Calculated properties

| Formula | System | Theory | Remark | Result |
|---|---|---|---|---|
| CH2C(O)CHO* + O* → CH2C(O)CO* + OH* on Cu(111) | - | harmonic transition-state theory on rev-vdW-DF2 | this method missed its lab check on barriers | log10 of the forward rate constant in s⁻¹ at 200 °C, per site at unit coverages 2.4; log10 of the forward rate constant in s⁻¹ at 300 °C, per site at unit coverages 4.4; log10 of the forward rate constant in s⁻¹ at 400 °C, per site at unit coverages 5.8; log10 kb (s⁻¹ per site, unit coverages) at 300 °C 3.2 |
| reaction Mo(C6H6)2* → Mo(cyclo[CCHCHCHCHCH])(C6H6)* + H* on Mo(110) | - | harmonic transition-state theory on rev-vdW-DF2 | this method missed its lab check on barriers | decadic logarithm of the forward rate coefficient in s⁻¹ at 200 °C 7.7; decadic logarithm of the forward rate coefficient in s⁻¹ at 300 °C 8.7; decadic logarithm of the forward rate coefficient in s⁻¹ at 400 °C 9.4; log10 kb (s⁻¹ per site, unit coverages) at 300 °C -23.5; log10 of the reactive sticking coefficient at 300 °C 0.0 |
| CCH2CH2CCCHCHC* dissociation into CCH2CH2C* and CCHCHC* on Ru(0001) | - | harmonic transition-state theory on r²SCAN+rVV10//rev-vdW-DF2 | the same calculation in rev-vdW-DF2 missed its lab check on barriers | decadic logarithm of the forward rate coefficient in s⁻¹ at 200 °C 5.6; decadic logarithm of the forward rate coefficient in s⁻¹ at 300 °C 6.9; decadic logarithm of the forward rate coefficient in s⁻¹ at 400 °C 7.9; log10 kb (s⁻¹ per site, unit coverages) at 300 °C 1.9 |
| surface reaction CH3C(O)2CHC(CH2)O_ads → CH3C(O)2CC(CH2)O_ads + H_ads on single-crystal Rh(211) | - | harmonic transition-state theory on r²SCAN+rVV10//rev-vdW-DF2 | the same calculation in rev-vdW-DF2 missed its lab check on barriers; the slab's lower magnetic state isn't used | decadic logarithm of the forward rate coefficient in s⁻¹ at 200 °C 5.6; decadic logarithm of the forward rate coefficient in s⁻¹ at 300 °C 7.0; decadic logarithm of the forward rate coefficient in s⁻¹ at 400 °C 8.0; log10 kb (s⁻¹ per site, unit coverages) at 300 °C 5.7 |
| the reaction Ir(cyclo[C(CHCH3)CHCHCHCH])(cod)* → Ir(cod)* + cyclo[C(CHCH3)CHCHCHCH]* on Ir(211) | cod: 1,5-cyclooctadiene | harmonic transition-state theory on r²SCAN+rVV10//rev-vdW-DF2 | the same calculation in rev-vdW-DF2 missed its lab check on barriers; the barrier may be far too high, as the path may not begin at the reactant's lowest pose | decadic logarithm of the forward rate coefficient in s⁻¹ at 200 °C 5.7; decadic logarithm of the forward rate coefficient in s⁻¹ at 300 °C 6.9; decadic logarithm of the forward rate coefficient in s⁻¹ at 400 °C 7.8; log10 kb (s⁻¹ per site, unit coverages) at 300 °C -5.7 |
| dissociation of adsorbed C2H4 into CH2CH* and H* on Si-terminated Mo3Si(110) | - | harmonic transition-state theory on optB88-vdW//rev-vdW-DF2 | the same calculation in rev-vdW-DF2 missed its lab check on barriers | decadic logarithm of the forward rate coefficient in s⁻¹ at 200 °C 5.9; decadic logarithm of the forward rate coefficient in s⁻¹ at 300 °C 7.0; decadic logarithm of the forward rate coefficient in s⁻¹ at 400 °C 7.8; log10 kb (s⁻¹ per site, unit coverages) at 300 °C 8.4; log10 of the reactive sticking coefficient at 300 °C -3.3 |
| reaction cyclo[CCCHCHCH]* → CHCHCHCC* on Ni/Si-terminated NiSi(111) precovered with 13.0 Si per nm² | slab cell with a surface area of 1.16 nm² | harmonic transition-state theory on r²SCAN+rVV10//rev-vdW-DF2 | the same calculation in rev-vdW-DF2 missed its lab check on clean surfaces' barriers; the surface itself rearranges | decadic logarithm of the forward rate coefficient in s⁻¹ at 200 °C -11.5; decadic logarithm of the forward rate coefficient in s⁻¹ at 300 °C -7.2; decadic logarithm of the forward rate coefficient in s⁻¹ at 400 °C -4.2; log10 kb(300 °C) in s⁻¹, backward reaction 2.4 |
| the reaction CH3CHCH2N(CH3)CH3* → CH3CHCH2* + N(CH3)2* on Al-terminated θ-CuAl2(001) | - | harmonic transition-state theory on rev-vdW-DF2 | this method missed its lab check on barriers | decadic logarithm of the forward rate coefficient in s⁻¹ at 200 °C 3.7; decadic logarithm of the forward rate coefficient in s⁻¹ at 300 °C 5.7; decadic logarithm of the forward rate coefficient in s⁻¹ at 400 °C 7.0; log10 kb (s⁻¹ per site, unit coverages) at 300 °C 0.6 |